Computed values

formula & space group & theory & remark & formation energy [eV per atom] \\
\hline
La$_2$Ru$_3$CoZn$_4$ & P$\bar{4}$m2 & DFT (r2SCAN) & - & -0.04 \\
In3Ga3PSb5 & Pmm2 & DFT (r2SCAN) & doubtful: it includes the strain energy of another functional's geometry & 0.05 \\